orthorhombic SrPdNiGa<sub>5</sub> [No. 44] / BEEF-vdW (remark: doubtful: it includes the strain energy of another functional's geometry) / enthalpy of formation -0.44 eV per atom
tetragonal Ba<sub>5</sub>Ag [No. 123] / DFT-r2SCAN / enthalpy of formation -0.06 eV per atom